First-principles data

DFT-r2SCAN gives Ni2Ta4C (space group Fd-3m) a volume of 14 Å3/atom.

DFT-r2SCAN predicts that GaScCa2O (space group P4/mmm) has a Sc 3d orbital occupancy per atom of 1.7, a centroid of the occupied Sc 3d PDOS (EF = 0) of -1.98 eV, a Ga 4s orbital occupancy per atom of 1.5, a centroid of the occupied Ga 4s PDOS (EF = 0) of -5.86 eV, a Ga 4p orbital occupancy per atom of 3.5 and a centroid of the occupied Ga 4p PDOS (EF = 0) of -1.27 eV.

DFT-r2SCAN gives InPdHo (space group P-62m) a modulus of rigidity of 31.4 GPa, a Young's modulus of 85.2 GPa, a Poisson's ratio of 0.36, a D_calc of 10 g/cm^3, a bulk modulus −V(∂P/∂V) of 97.5 GPa and an A^U of 0.63.

DFT-r2SCAN predicts that Cs2TeF6 (space group P63mc) has a volume of 21 Å3/atom.

DFT-r2SCAN predicts that Al2Cu2PdNiZr2 (space group P-4m2) has a modulus of rigidity of 42.5 GPa, a Young's modulus of 117 GPa, a Poisson's ratio of 0.37, a D_calc of 7.25 g/cm^3, a bulk modulus −V(∂P/∂V) of 152 GPa and an A^U of 0.26.

DFT-r2SCAN predicts that Pt12MgB4 (space group Im-3) has an average Mg Bader charge of 1.67 e, an average Pt Bader charge of -0.30 e and an average B Bader charge of 0.48 e.

r2SCAN shifted to the HSE06 gap + spin-orbit coupling predicts that YNaAt4 (space group P2/m) has a long-wavelength index of refraction of 2.23, a high-frequency dielectric constant of 4.96, a n at 589 nm of 2.43, a birefringence in the long-wavelength limit of 0.068, a birefringence at a wavelength of 589 nm of 0.162 and a lowest photon energy with direct absorption coefficient α_dir ≥ 1 μm⁻¹ of 2.07 eV.

r2SCAN+U gives CaSc2VO6 (space group P1) a Vzz(Ca) of 3.60 ×10²¹ V/m², a Ca quadrupolar asymmetry parameter ηQ of 0.09, an unsigned quadrupole coupling constant (QCC) of Ca of 3.55 MHz, a highest ν_NQR(Ca) of 0.760 MHz, a Vzz(V) of 6.70 ×10²¹ V/m² and a V quadrupolar asymmetry parameter ηQ of 0.03.